{"formula": "monoclinic Cu5Ag2", "sg": "C2/c, No. 15", "xc": "SevenNet-l3i5 (machine-learned potential)", "lowest optical-branch frequency at the BZ center (negative for an imaginary mode) [cm-1]": 57.65}